DFT results

- trigonal anhydrous potassium alum (KAl(SO4)2) in P-3, trigonal: r2SCAN E_f -2.06 eV/atom